Computed values

r2SCAN+U predicts that Ba3La2Cr2Ti3O15 [Cmmm] (remark: has imaginary modes) has a most negative vibrational frequency of the lattice of -146 cm^-1 and a phonon cutoff frequency of 780 cm^-1.

r2SCAN+rVV10 gives BaGeSe2 [Pmc21] a mean on-site interatomic force constant (IFC) for Ba of 80 N/m, a mean on-site interatomic force constant (IFC) for Ge of 100 N/m and a mean on-site interatomic force constant (IFC) for Se of 83 N/m.

r2SCAN with spin–orbit coupling predicts that CB electrons in Sr3Te4O11 [P-1] has a Seebeck coefficient α for a doping density of 1e+18/cm³ at 900 K of -701 uV/K, a Seebeck coefficient α for a doping density of 1e+19/cm³ at 900 K of -502 uV/K, a Seebeck coefficient α for a doping density of 1e+20/cm³ at 900 K of -303 uV/K and a Seebeck coefficient α for a doping density of 1e+21/cm³ at 900 K of -102 uV/K.

r2SCAN predicts that Pd2OCl2 [I41/amd] has an averaged LO-phonon energy ELO of 31 meV.